Simulation summary

Formula & Symmetry & Case & Method & Formation energy of a neutral Al vacancy including the random phase approximation correction [eV] \\
\hline
triclinic Al3 Ga1 O6 & P-1 & neutral Al vacancy defect & r²SCAN with the RPA's correction & 13.36 \\